DFT results

We ran rev-vdW-DF2 on the reaction RuF5* + Al* → RuF4* + AlF* on Al-terminated RuAl(100) (remark: this method puts whole depositions too far uphill) and found that its reaction energy (each species adsorbed separately) is -1.86 eV.